- wurtzite aluminum nitride in P63mc, #186, vacancy–Zn complex (V_N–Zn_Al), charge -2, atom: Al with 3 N at 1.90 to 1.94 Å and 1 Zn at 2.62 Å, 1.9 Å from the defect: r2SCAN ΔSCF (remark: such values missed their lab check, which had only other elements) Al 2p XPS chemical shift relative to the defect-free host -1.79 eV, Al 2p initial-state CLS vs. defect-free bulk -1.09 eV, core-hole screening component of the aluminum 2p XPS chemical shift vs. the defect-free crystal -0.70 eV
- amorphous Al2O3 between Mo(110) electrodes with 6.2 more O per nm², Al atom (bonded to 5 O at 1.79 to 2.01 Å and 1 Cl at 2.49 Å; bonded to the added Cl; 3.5 Å into the amorphous Al2O3 from the electrode's outer plane) at interstitial Cl (2.2 Å into the amorphous Al2O3 from the electrode's outer plane) in a stack: r2SCAN ΔSCF (remark: atoms' shifts narrowly missed their lab check; one small model of the interface; the stack has a lower, rebuilt form; includes a wider rearrangement of the stack; the shift's zero is unsure by a few tenths of an eV; the frozen core made Al's shifts 12% off in test molecules) Al 2p BE shift (reference: mean peak position in defect-free amorphous Al2O3, 3–5.5 Å from the metal) -0.03 eV
- amorphous HfO2 on amorphous Al2O3, Al atom (bonded to 5 O at 1.80 to 2.00 Å; 2.6 Å from the defect's centre; 3.3 Å into the amorphous Al2O3 from the interface) at an O vacancy (charge +2; 3.1 Å into the amorphous Al2O3 from the interface) in a stack: HSE06 ΔSCF (remark: atoms' shifts narrowly missed their lab check; one small model of the interface; atoms move off their sites; the defect has rebonded away from its first site; the frozen core made Al's shifts 12% off in test molecules) ΔEB(Al 2p) referenced to the average line position inside the a-Al2O3 layer without the defect 1.19 eV
- Al0.25Ga0.75N/GaN(0001) with the Al0.25Ga0.75N coherently strained to the substrate, Al atom (bonded to 3 N at 1.81 Å; 2.4 Å from the defect's centre; 6.0 Å into the Al0.25Ga0.75N from the interface at the N face (000-1) of GaN) at an N vacancy (charge +3; 6.1 Å into the Al0.25Ga0.75N from the interface at the Ga face (0001) of GaN) in a stack: HSE06 ΔSCF (remark: atoms' shifts narrowly missed their lab check; one small model of the interface; the alloy is an ordered stand-in; the frozen core made Al's shifts 12% off in test molecules) Al 2p chemical shift relative to the same atom in the absence of the defect 1.83 eV